First-principles data

Hf2TiCN2 (space group Imm2) by PET-OMat-S (machine-learned potential) -> energy of formation -1.54 eV per atom
CuZnS$_2$ (space group P-6m2, hexagonal) by r2SCAN+D3(BJ) (remark: doubtful: it includes the strain energy of another functional's geometry) -> energy of formation -0.42 eV per atom
Mg$_2$LiIr$_3$In$_2$ (space group P-4m2, tetragonal) by r2SCAN+rVV10 (remark: doubtful: it includes the strain energy of another functional's geometry) -> energy of formation -0.39 eV per atom
TlSe-type TlInSe$_2$ by revTPSS (remark: doubtful: it includes the strain energy of another functional's geometry) -> energy of formation -0.54 eV per atom
Cu3Au-type NbIr$_3$ by PET-OMat-S (machine-learned potential) -> energy of formation -0.59 eV per atom
LaY$_2$LuO$_6$ (space group Cm, monoclinic) by MACE-MPA-0 (machine-learned potential) -> energy of formation -3.65 eV per atom
BeCdSeTe (space group Amm2, orthorhombic) by SevenNet-l3i5 (machine-learned potential) -> energy of formation -0.23 eV per atom
ordered MgS$_{0.5}$Se$_{0.5}$ (space group Cm, monoclinic) by GGA-PBE -> energy of formation -1.33 eV per atom